With optB88-vdW, we obtain for Sn₅C (I4̄m2, #119) a volume of 29.0 Å³ per atom.

With DFT-PBEsol, we obtain for Y₂MoNbSi₂ (P4̄m2, #115) a largest on-site spin moment of 0.154 Bohr magnetons.